Simulation summary

With r2SCAN+rVV10, we obtain for CdI2-type nickel ditelluride a solar absorptance of a flat surface of 33 %, a plasmonic figure of merit −ε′/ε″ at 633 nm of 0.60, an optical reflectivity at a wavelength of 633 nm of 70 %, a visible light transmittance of a film 10 nm thick of 25 %, a ΔR between polarizations at 633 nm of 4 points and an average interband ε2 from 800 to 2500 nm of 42.2.
With GGA-PBEsol, we obtain for thorium diantimonide in P4/nmm a product λ⟨ω²⟩ of EPC constant and mean square phonon frequency of 43 meV² and a logarithmic average phonon frequency ω_log of 11.1 meV.
With r2SCAN+rVV10 with independent particles and HSE06's gap, at long wavelengths, we obtain for RaTeI in P4bm an IPA birefringence Δn(0) in the static limit of 0.736 and a static refractive index in the independent-particle approximation of 2.75.
Calculations on NaZn4As3 in R-3m with r2SCAN meta-GGA yield a theoretical density of 5.23 g cm⁻³, a ΔE vs. competing phases of -16 meV per atom and a cohesion energy of 2.30 eV per atom.